Computed values

Calculations on the (100) surface of Cs2FI [P4/mbm] (8.7 Å film) with HSE06 yield a theoretical band gap of 3.26 eV.
With HSE06@PBE, we obtain for Al3Ga3AsP5 [Cm, No. 8] a theoretical band gap of 2.16 eV.